According to ωB97X-D3(BJ), gaseous CrO2(NEtMe)2⁺ (doublet, cation of: bis(ethylmethylamido)dioxochromium) has a charge on the Cr atom from Hirshfeld population analysis (HPA) of 0.72 e, a Hirshfeld (stockholder) charge of each O atom of -0.28 e, a Hirshfeld charge on each ethylmethylamido ligand of 0.42 e, a Hirshfeld spin population ρ_spin(Cr) of -0.61, a spin population (Hirshfeld) of each oxygen atom of 0.04 and a Hirshfeld spin population on each ethylmethylamido ligand of 0.77.